Computed values

r2SCAN gives Mo2W2PdPt7 (Pmm2) (-0.75% biaxial strain in the (001) plane) a lattice parameter a of 2.744 Å, a length of lattice vector b of 3.933 Å, a lattice parameter c of 16.68 Å, a density ρ of 18.74 g/cm³, a ⟨dNN⟩ of 2.731 Å and a min. Pt–1NN distance of 2.712 Å.

PBEsol predicts that Mg2CdZnS4 (Cm) has an average volume per atom of 22.1 Å³ per atom.